Calculations on an In atom (bonded to 6 O at 2.05 to 2.30 Å) in melt-quenched amorphous InGaZnO₄ (quench rate 3 K/ps) (quenched, defect-free, sample ID 4) with HSE06 on r²SCAN geometries (remark: such values missed their lab check, which had only other elements; a learned potential made the glass) yield a C_Q(¹¹⁵In) of -116 MHz.